r²SCAN+rVV10 run on Sc4SeS2 [R-3m] finished: K_0 = 89 GPa
HSE run on Rb3MnCl5 [I4/mcm] finished: K_0 = 12 GPa
GGA-PBEsol run on Ni3Sb [P63/mmc] finished: K_0 = 193 GPa
SG4 run on YScS [P4/nmm] finished: K_0 = 86 GPa
PET-OMat-S (machine-learned potential) run on Rb4AuI2Cl [P-1] finished: K_0 = 9 GPa
GGA-PBEsol run on Mn3Fe2Pd [P3m1], keeping the Mn3Fe2Ni lattice finished: K_0 = 364 GPa
HSE run on Yb2O2Te [P-3m1], under an applied pressure of 3 GPa finished: K_0 = 128 GPa
GGA-PBEsol run on PtTeO [P4/mmm] finished: K_0 = 146 GPa
PET-OMat-S (machine-learned potential) run on In5AgSeS7 [R3m] finished: K_0 = 58 GPa
r²SCAN run on V4AuAlC2 [P-6m2] finished: K_0 = 196 GPa
PET-OMat-S (machine-learned potential) run on Sc3Ag2 [I4/mmm] finished: K_0 = 67 GPa
PET-OMat-S (machine-learned potential) run on TaCoNi2Al4 [P4/mmm] finished: K_0 = 148 GPa
PET-OMat-S (machine-learned potential) run on CoAu2Ni2 [I4mm] finished: K_0 = 165 GPa
MACE-MPA-0 (machine-learned potential) run on Sr3Ga2O6 [R-3c] finished: K_0 = 66 GPa
PET-OMat-S (machine-learned potential) run on MoWIr4Cd2 [P4/mmm] finished: K_0 = 205 GPa
PET-OMat-S (machine-learned potential) run on Ni5MgAs [P4/mmm] finished: K_0 = 141 GPa
HSE run on CaCd2S3 [C2/m], keeping the CaMg2S3 lattice finished: K_0 = 107 GPa
MACE-MPA-0 (machine-learned potential) run on Pt8Li [I4/mmm] finished: K_0 = 219 GPa
MACE-MPA-0 (machine-learned potential) run on V2CrCo9 [P4/mmm] finished: K_0 = 217 GPa
SevenNet-l3i5 (machine-learned potential) run on Co4Cu3 [R-3m] finished: K_0 = 208 GPa
MACE-MPA-0 (machine-learned potential) run on K2NbRuO6 [Fm-3m] finished: K_0 = 157 GPa
r²SCAN run on Lu4P3Bi [Pm-3m] finished: K_0 = 81 GPa
rVV10 run on HfMnSe4 [C2/m] finished: K_0 = 35 GPa
vdW-DF-cx run on LuIn2BiTe4 [P2/m] finished: K_0 = 37 GPa